First-principles data

niobium nickel silicide (NbNi2Si2) [I4/mmm, tetragonal], Al dopant on a Ni site, sublattice concentration 1/10 by vdW-DF-cx (remark: doubtful: it includes the strain energy of another functional's geometry) → energy of substitution 0.98 eV
intermetallic Mg6Rh2Pt [P-3m1, trigonal], Ir dopant on a Pt site, sublattice concentration 1/4 by HSE → energy of substitution 1.09 eV